a-SiO2 with 4.1 F/nm², reaction F* + aniline → NHPh* + HF, 1.45 nm² cell, gas at 10 Pa | transition-state theory on r2SCAN+rVV10 (remark: not checked against measurements; one patch of a glass that a learned potential made; the slab has a lower form) | Arrhenius activation energy of desorption of the gaseous product (250 °C) 0.29 eV | log10 of the prefactor of desorption of the gaseous product in s⁻¹ (250 °C) 15.1 | log10 of the rate constant of desorption of the gaseous product in s⁻¹ (250 °C) 12.3
amorphous Si3N4 with 4.3×10¹⁴ cm⁻² NH2 and 4.3×10¹⁴ cm⁻² NH, reaction [C5H7O2]* + Ru(dmbd)(CO)3 → [C5H7O2]Ru(dmbd)(CO)2* + CO (Ru(dmbd)(CO)3 = tricarbonyl(2,3-dimethylbutadiene)ruthenium) at a full inhibitor layer of acetylacetone (enol) (bound by Hacac + NH2* → C5H7O2* + NH3; 3.4 per nm²), 1.16 nm² cell, gas at 10 Pa | transition-state theory on optB88-vdW//r2SCAN+rVV10 (remark: not checked against measurements; its edge-sharing tetrahedra may be unusually reactive; one patch of a glass that a learned potential made; the slab has a lower form; with estimated vibrations) | Arrhenius activation energy of desorption of the gaseous product (250 °C) 0.28 eV | log10 of the rate constant of desorption of the gaseous product in s⁻¹ (250 °C) 9.9
amorphous HfO2 with 6.7×10¹⁴ OH/cm², reaction Ru(tmm)(CO)3 → Ru(tmm)(CO)2* + CO (Ru(tmm)(CO)3 = tricarbonyl(trimethylenemethane)ruthenium) at a full inhibitor layer of bis(dimethylamino)dimethylsilane (bound by SiMe2(NMe2)2 + H* → SiC4H12N* + C2H7N; 1.7 per nm²), less one molecule per cell,, 1.19 nm² cell, gas at 10 Pa | transition-state theory on optB88-vdW//r2SCAN+rVV10 (remark: not checked against measurements; one patch of a glass that a learned potential made; with estimated vibrations) | Arrhenius activation energy of desorption of the gaseous product (250 °C) 0.48 eV | log10 of the rate constant of desorption of the gaseous product in s⁻¹ (250 °C) 9.2